magnesium nitride(10-11) surface (R-3c), outermost layer Mg, subsurface N, Mg and N; r2SCAN; surface energy γ 2.11 J/m^2
MoTaN(100) surface (P4/nmm), outermost layer MoTaN, subsurface MoTaN; r2SCAN; surface energy γ 3.39 J/m^2
MnPr2BaS5(101) surface (I4/mcm), outermost layer a half layer of S, subsurface S and Pr; r2SCAN; surface energy γ 0.75 J/m^2
alpha-Ta3Ge(110) surface, outermost layer Ta, subsurface Ta, Ta and Ge; r2SCAN; surface energy γ 2.20 J/m^2
C6H6CdN10O2S(101) surface (P-1), outermost layer NS, subsurface N; r2SCAN+rVV10; surface energy γ 0.24 J/m^2
AuHf2(103) surface (I4/mmm), outermost layer AuHf2, subsurface AuHf2; r2SCAN; surface energy γ 1.80 J/m^2
C14H16Ag2F6N6O8S2(001) surface (C2/m), outermost layer O, subsurface 2 H; r2SCAN+rVV10; surface energy γ 0.21 J/m^2
Sc2Ge3(101) surface (Immm), outermost layer a half layer of Ge, subsurface Sc; r2SCAN; surface energy γ 1.03 J/m^2
SnPdU(11-20) surface (P6_3/mmc), outermost layer SnPdU, subsurface SnPdU; r2SCAN; surface energy γ 1.23 J/m^2
RhTiSi(001) surface (Pnma), outermost layer Rh, subsurface Si; r2SCAN; surface energy γ 2.54 J/m^2
IrRhSr2O6(010) surface (C2/m), outermost layer IrRhSr2O6, subsurface IrRhSr2O6; r2SCAN; surface energy γ 1.75 J/m^2
Y2BaSi2O7F2(10-3) surface (P-1), outermost layer a half layer of O, subsurface a half layer of O and F; r2SCAN; surface energy γ 0.80 J/m^2
AlTiRh2(112) surface (I4/mmm), outermost layer AlTiRh2, subsurface AlTiRh2; r2SCAN; surface energy γ 1.95 J/m^2
Sr3Fe2O8 (C2/m), (001) surface, ending in Sr over 2 O; r2SCAN; surface energy γ 0.66 J/m^2
titanite-type CaSi2O5(110) surface (C2/c), outermost layer O, subsurface CaSi; r2SCAN; surface energy γ 1.14 J/m^2
silver monofluoride(100) surface (Pm-3m), outermost layer a half layer of F, subsurface Ag; r2SCAN; surface energy γ 0.50 J/m^2